Computed values

Formula & Space group & Method & Result & experiment \\
\hline
orthorhombic InRu2Sc8 & #44 & DFT (r2SCAN) & shortest Sc–Ru bond length 2.55 Å; shortest Sc–In bond length 2.85 Å & - \\
trigonal TcLiKCl6 & #163 & hybrid DFT (HSE06) & theoretical band gap 3.32 eV & - \\
GdRhCl6 & C2 & r2SCAN+rVV10 & hull distance 60 meV atom⁻¹; cohesive energy (E_coh) 4.00 eV/atom; ρ 3.86 g/cm3 & - \\
orthorhombic InBa4Ge3 & #25 & DFT (r2SCAN) & Drude plasma frequency 1.84 eV; RMS Fermi velocity 3.54 ×10⁵ m/s; λ × ρ_0 61.4 ×10⁻¹⁶ Ω m²; minimum unscreened plasma frequency 0.48 eV; maximum plasma energy ħω_p 2.42 eV; ρλ along the most favorable axis 39.6 ×10⁻¹⁶ Ω m² & - \\
tetragonal Ir3Ru & #139 & DFT (r2SCAN) & intensity reflection coefficient at 450 nm 75 %; intensity reflection coefficient at 550 nm 74 %; intensity reflection coefficient at 633 nm 75 %; intensity reflection coefficient at 650 nm 75 % & - \\
orthorhombic Bi2Te3 & #62 & r2SCAN+rVV10 shifted to the HSE06 gap & refractive index in the long-wavelength limit 4.64; electronic dielectric constant 21.5; index of refraction at 589 nm 5.80; birefringence Δn at long wavelengths 0.848; birefringence at 589 nm 0.516; absorption threshold for vertical transitions at α = 1 μm⁻¹ 1.08 eV & Bi2Te3 (R-3m): electronic permittivity 50 (along c); Bi2Te3 (phase not stated): refractive index 9.2 (mean over infrared transmission region) \\
tetragonal Al3GaSc12 & #123 & DFT (r2SCAN) & mean atoms-in-molecules (AIM) basin volume for Sc 15.9 Å^3; mean atoms-in-molecules (AIM) basin volume for Ga 35.1 Å^3; mean atoms-in-molecules (AIM) basin volume for Al 36.6 Å^3 & - \\
monoclinic IrLa4Se2S & #10 & r2SCAN+rVV10 & ε_2 at 3 eV excluding the intraband (Drude) term 8.5; ε_2 at 5 eV excluding the intraband (Drude) term 7.2 & - \\
La2RhGa2 & C2/m & DFT (r2SCAN) & elastic modulus c11 94.1 GPa; elastic modulus c12 51.7 GPa; elastic modulus c13 45.4 GPa; elastic modulus c22 80.8 GPa; elastic modulus c23 58.8 GPa; elastic modulus c33 103 GPa & - \\
hexagonal GaRhMg & #187 & DFT (r2SCAN) & atomic volume 15.8 A^3/atom & - \\
ZrPdSi & P21/m & DFT (r2SCAN) & volume-normalised absorption cross-section of a small spherical particle in water over 400–700 nm 12 μm²/μm³; volume-normalised absorption cross-section of a small spherical particle in water over 700–1350 nm 3.5 μm²/μm³ & - \\
monoclinic Ag3Pt2La2 & #12 & DFT (r2SCAN) & mean atoms-in-molecules (AIM) basin volume for La 21.5 Å^3; mean atoms-in-molecules (AIM) basin volume for Pt 24.9 Å^3; mean atoms-in-molecules (AIM) basin volume for Ag 20.9 Å^3 & - \\